Calculated properties

LaNiZn (P4/nmm, tetragonal), lattice fixed to that of LaNiAl
functional: HISS
electronic DOS in a window of about ±0.2 eV centered on the Fermi energy: 0.902 states/eV per atom

TiAuGa2 (P4/mmm, tetragonal), lattice fixed to that of TiAuAl2
functional: BLYP
electronic DOS in a window of about ±0.2 eV centered on the Fermi energy: 0.507 states/eV per atom
average electron speed at the Fermi level: 4.526 10⁵ m/s

ordered Hf0.5Zr0.5RuSb (P-4m2, tetragonal), +1.2% [110] uniaxial strain
functional: optB88-vdW
electronic DOS in a window of about ±0.2 eV centered on the Fermi energy: 1.370 states/eV per atom
strain energy per atom: 1.319 meV per atom
uniaxial tensile stress (negative in compression): 1.617 GPa

Ca2HgNAs (P4/mmm, tetragonal), lattice fixed to that of Ca2HgNSb
functional: LDA (VWN)
electronic DOS in a window of about ±0.2 eV centered on the Fermi energy: 0.308 states/eV per atom

BaAu2P2 (P21/m, monoclinic)
functional: r²SCAN
remark: doubtful: this method may have relaxed the cell to another structure than the given one
electronic DOS in a window of about ±0.2 eV centered on the Fermi energy: 0.413 states/eV per atom

CaYPt4In2 (P-6m2, hexagonal)
functional: BLYP
electronic DOS in a window of about ±0.2 eV centered on the Fermi energy: 0.391 states/eV per atom

Hf2WNi (P4/mmm, tetragonal)
functional: GGA-PBEsol
electronic DOS in a window of about ±0.2 eV centered on the Fermi energy: 0.844 states/eV per atom
average electron speed at the Fermi level: 3.962 10⁵ m/s
polycrystalline shear modulus in the Voigt-Reuss-Hill approximation: 59.65 GPa
isotropic Young's modulus in the Voigt–Reuss–Hill (VRH) scheme: 160.4 GPa
elastic tensor component C11: 246.4 GPa
elastic tensor component C12: 155.7 GPa

MnCo2Zn4 (R-3m, rhombohedral)
functional: PBEsol+SOC
electronic DOS in a window of about ±0.2 eV centered on the Fermi energy: 0.555 states/eV per atom
maximum spin magnetic moment on a single atom: 3.109 μ_B
largest magnitude of the atomic orbital moment μL: 0.020 μ_B

Hf2Ge (I4/mcm), +1.5% uniaxial strain along [100]
functional: r²SCAN
remark: doubtful
electronic DOS in a window of about ±0.2 eV centered on the Fermi energy: 0.315 states/eV per atom

PdTeSe (P3m1, trigonal)
functional: OFR2
electronic DOS in a window of about ±0.2 eV centered on the Fermi energy: 0.440 states/eV per atom
average electron speed at the Fermi level: 5.697 10⁵ m/s

copper germanium telluride (Imm2, orthorhombic)
functional: r²SCAN-L
electronic DOS in a window of about ±0.2 eV centered on the Fermi energy: 0.171 states/eV per atom

Mg2Co3Ga (R-3m, rhombohedral), (0001) biaxial strain, ε = -2%
functional: r²SCAN+rVV10
electronic DOS in a window of about ±0.2 eV centered on the Fermi energy: 0.326 states/eV per atom
DOS spin polarization near EF: -25.85 %
maximum spin magnetic moment on a single atom: 1.589 μ_B
strain energy per atom: 10.90 meV per atom
average in-plane stress (tensile positive): -6.488 GPa

Ta5Fe (P4/mmm, tetragonal), (100) biaxial strain, ε = -1.2%
functional: r²SCAN+rVV10
electronic DOS in a window of about ±0.2 eV centered on the Fermi energy: 0.855 states/eV per atom
DOS spin polarization near EF: 5.42 %
maximum spin magnetic moment on a single atom: 1.660 μ_B
strain energy per atom: 4.284 meV per atom
average in-plane stress (tensile positive): -3.176 GPa

Mg4Co (I4/m, tetragonal)
functional: WC
electronic DOS in a window of about ±0.2 eV centered on the Fermi energy: 0.417 states/eV per atom

Ca2FeCo3Si2P2 (C2, monoclinic)
functional: mTASK
electronic DOS in a window of about ±0.2 eV centered on the Fermi energy: 0.405 states/eV per atom

NiRh2Ga3 (P4/mmm, tetragonal), lattice fixed to that of IrRh2Ga3
functional: rSCAN
electronic DOS in a window of about ±0.2 eV centered on the Fermi energy: 0.525 states/eV per atom